Calculated properties

r²SCAN on HSE06 geometries predicts that a pair made of germanium substituting for gallium and manganese substituting for gallium in gallium nitride (charge 0, spin 5/2, about C1 symmetry, nucleus: Mn with 4 N at 2.06 to 2.11 Å, part of the defect and with the most spin) (remark: not checked against measurements) has a C_Q(⁵⁵Mn) of 16.5 MHz.